DFT results

compound; symmetry; case; theory; result
Pd2RhCa3Sr3; P-6; -; r2SCAN meta-GGA; E_form -0.40 eV atom⁻¹
dibarium trisilicate; P21/c; -; r2SCAN meta-GGA; "modulus of elasticity in shear 34 GPa; elastic modulus (E) 87 GPa"
Cu6NaO8; Pmn21; -; r2SCAN meta-GGA; "density 5.27 g/cm³; decomposition energy (negative if stable) 42 meV atom⁻¹; cohesive energy of the solid 3.93 eV atom⁻¹; DOS at EF 0.13 per eV per atom"
Ge2Si5H2; Cm; -; r²SCAN+D4; "interlayer sliding barrier 0.77 meV Å⁻²; sliding energy barrier (higher value if there are two interlayer gaps) 0.77 meV Å⁻²"
GaZnAsTe; Pmn21; -; r2SCAN meta-GGA; ion-clamped dielectric constant (r²SCAN) 9.93
Sn8Cu7Cs; P-3m1; -; DFT-LDA; "density 7.70 g/cm³; decomposition energy (negative if stable) 43 meV atom⁻¹; DOS at EF 0.35 per eV per atom"
Rb2BaCr2O8; R-3m; -; r²SCAN+rVV10; volume 16.2 Å³/atom
Ta2TiSb; P4/nmm; -; r2SCAN meta-GGA; B0 53 GPa
SnGeAs; R-3m; -; r²SCAN+rVV10; magnetic moment per atom 0.00 μ_B/atom
Mo3HgTe6; R3m; -; r²SCAN+rVV10; "density 7.93 g/cm³; decomposition energy (negative if stable) 11 meV atom⁻¹; cohesive energy of the solid 3.61 eV atom⁻¹"
Al17Gd12Si3O45N3; P1; -; r2SCAN meta-GGA; "density 6.00 g/cm³; decomposition energy (negative if stable) 26 meV atom⁻¹; cohesive energy of the solid 6.67 eV atom⁻¹"
spinel Al2HgS4; -; -; an optimally tuned hybrid (PBE-based, with a spin-orbit correction); calculated lowest direct band gap minus fundamental band gap from the optimally tuned hybrid 0.00 eV
SrCa(O2)(OH)2; P21/m; -; HSE06 hybrid DFT; "calculated smallest direct gap 4.84 eV; calculated Eg^SOC 4.83 eV"
Ti6C5; C2/m; -; r2SCAN meta-GGA; "density 4.72 g/cm³; decomposition energy (negative if stable) -23 meV atom⁻¹; cohesive energy of the solid 7.00 eV atom⁻¹; DOS at EF 0.27 per eV per atom"
Sr5As2Te2; Cmcm; -; HSE06 hybrid DFT; "calculated smallest direct gap 1.65 eV; calculated Eg^SOC 1.61 eV"
okayamalite (Ca2SiB2O7); -; -; r2SCAN meta-GGA; magnetic moment per atom 0.00 μ_B/atom
Ag9Li3Te2; P21/m; -; r2SCAN meta-GGA; E_form -0.34 eV atom⁻¹
InMo6Ta6Mg4GeC9; P1; -; r2SCAN meta-GGA; calculated VBM–CBM gap 0.00 eV
GeSi5C6; P31m; B atom occupying a C lattice site; r²SCAN+rVV10, against HSE06's band edges; "acceptor level position above Ev 0.57 eV; deepest defect transition level, from the nearer of the VBM and CBM 0.57 eV"
alpha-copper(II) arsenate; P21/c; -; r2SCAN meta-GGA; "Gibbs free energy of OH adsorption 1.62 eV; overpotential for water oxidation to O₂ 1.12 V; Gibbs free energy change for converting adsorbed OH to adsorbed O 2.35 eV; absolute deviation of ΔG_O − ΔG_OH from 1.6 eV 0.75 eV"
Ti8Hf5Se12S14 (0001); P-3m1; -; r²SCAN+rVV10; workfunction 6.26 eV
TaNaSe2; R3m; -; r²SCAN+rVV10; E_form -1.10 eV atom⁻¹
MgRhP; Pnma; (210) surface; r2SCAN meta-GGA; surface energy per unit area 1.07 J/m²
Mo2V4TiHfO20; P1; -; r2SCAN meta-GGA; "density 3.52 g/cm³; decomposition energy (negative if stable) 15 meV atom⁻¹; cohesive energy of the solid 6.09 eV atom⁻¹"
AlAsS4; P-42c; -; r2SCAN meta-GGA; "density 2.40 g/cm³; decomposition energy (negative if stable) 67 meV atom⁻¹; cohesive energy of the solid 3.57 eV atom⁻¹"
BiBTeO5; P-1; -; HSE06 hybrid DFT; calculated VBM–CBM gap 3.72 eV
Ga5O6N; P63mc; -; r²SCAN+rVV10; volume 12.4 Å³/atom
Ca3N2; R-3c; -; r2SCAN meta-GGA; magnetic moment per atom 0.00 μ_B/atom
GeSi7C8; P3m1; -; HSE06 hybrid DFT; calculated Eg^SOC 3.16 eV
STAS (TaAl3Sr3Si2O14); -; -; HSE06 hybrid DFT; calculated VBM–CBM gap 6.41 eV
Re23Zr4Sc9; P31m; -; r2SCAN meta-GGA; volume 17.4 Å³/atom
VNaN2; R32; -; r2SCAN meta-GGA; "lowest optical phonon frequency at Γ -55 cm-1; maximum phonon frequency ω_max at the Gamma point (no NAC) 967 cm-1"